Computed values

| Compound | Symmetry | Case | Theory | Result |
|---|---|---|---|---|
| Ge2BiSbTe4Se | Cm | - | GGA-PBEsol | ρ 6.618 g/cc; mean distance to the closest neighbouring atom 2.802 angstrom; cell parameter a 13.40 angstrom; lattice constant b 5.931 angstrom; unit-cell edge length c 9.483 angstrom; β angle of the conventional unit cell 134.8 ° |
| 24H-cadmium iodide | P3m1 | 2D slab, 4L | PBE+D3(BJ) | cleavage energy 0.2 J m-2 |